r2SCAN meta-GGA predicts that Be2Ga2Te5 (C2) has a net spin moment of 0.00 μB/atom.
r2SCAN meta-GGA predicts that KTl₂ScF₆ (I4/m) has a net spin moment of 0.00 μB/atom.
r2SCAN meta-GGA gives LaMnAsSe (P4/nmm) a maximum on-site magnetic moment of 3.97 μB, a μ_0M_s of 0.00 T, an absolute spin polarisation at the Fermi level of 0.0 % and an energy by which FM order is favored over the best competing order of -263.5 meV per magnetic atom.
r2SCAN+U gives LiNiMn₂F₇ (Imma) (remark: the magnetic order is undecided) a net spin moment of 0.00 μB/atom.
DFT (PBE) gives NbFe6Ge4Si2 (P6/mmm) a maximum on-site magnetic moment of 1.53 μB, a μ_0M_s of 0.00 T, an absolute spin polarisation at the Fermi level of 0.0 % and an energy by which FM order is favored over the best competing order of -27 meV per magnetic atom.
r2SCAN+rVV10 gives PbPtBr₆ (P4₂/m) a net spin moment of 0.00 μB/atom.
r2SCAN meta-GGA gives V₇O₃ (C2/m) a maximum on-site magnetic moment of 1.17 μB, a μ_0M_s of 0.00 T, an absolute spin polarisation at the Fermi level of 0.0 % and an energy by which FM order is favored over the best competing order of -32 meV per magnetic atom.
r2SCAN+rVV10 gives TlSO₂Br (Pmmn) a density of 5.12 g cm⁻³, an energy above the lowest-energy combination of other phases of 50 meV atom⁻¹ and an E_coh of 3.54 eV/atom.
r2SCAN meta-GGA predicts that Li₄MgNiSn₂ (P4̄m2) has a net spin moment of 0.00 μB/atom.
r2SCAN+rVV10 predicts that B₆Se (R3̄m) has an average volume per atom of 9.5 Å³ per atom.
HSE06 hybrid DFT gives LiCuS (C2/c) a calculated VBM–CBM gap of 2.63 eV. Experimentally, LiCuS (phase not stated) has an optical gap of 2.0 eV (assuming indirect transition, sputtered film, optical transmission and reflection).
r2SCAN meta-GGA predicts that Li₂MgC (Fm3̄m) has a net spin moment of 0.00 μB/atom.
DFT (PBE) gives Li₈MgGe (R3m) a formation energy from the elements of -0.14 eV/atom.
r2SCAN meta-GGA gives Pb₂TiTcO₆ (Pc) an average volume per atom of 12.6 Å³ per atom.
r2SCAN+U predicts that Rb2KFeF5 (P4/nmm) has a maximum on-site magnetic moment of 3.44 μB, a μ_0M_s of 0.00 T and an energy by which FM order is favored over the best competing order of -29 meV per magnetic atom.
QSGW predicts that bismuth oxytelluride (I4/mmm) has a calculated VBM–CBM gap of 0.53 eV.
r2SCAN meta-GGA predicts that Sr2Bi2O5 (Pnma) has a density of 6.55 g cm⁻³, an energy above the lowest-energy combination of other phases of -26 meV atom⁻¹ and an E_coh of 4.61 eV/atom. In experiments on Sr2Bi2O5 (phase not stated), the density is 6.628 g/cm³ (from XRD lattice parameters).
r2SCAN meta-GGA gives Ca₂Hf₂Si₂C (I4/mmm) an average volume per atom of 21.2 Å³ per atom.
HSE06 hybrid DFT predicts that Zr2IBr3 (P3m1) has a calculated min. direct gap of 1.40 eV.
r2SCAN+U+rVV10 predicts that Cs₂CrSnCl₆ (C2/c) has a calculated VBM–CBM gap of 0.90 eV.
r2SCAN meta-GGA predicts that La4Ni2O9 (C222) has an average volume per atom of 12.7 Å³ per atom.
r2SCAN meta-GGA gives Mn6Ir2N (P4/mmm) an average volume per atom of 12.9 Å³ per atom.
r2SCAN meta-GGA gives K₂Mo₃S₁₃ (Cm) a net spin moment of 0.00 μB/atom.
r2SCAN meta-GGA predicts that 4H-barium rhodate (P6₃/mmc) (remark: the crystal is unstable) has an energy required to liberate one O₂ molecule of 1.84 eV per molecule.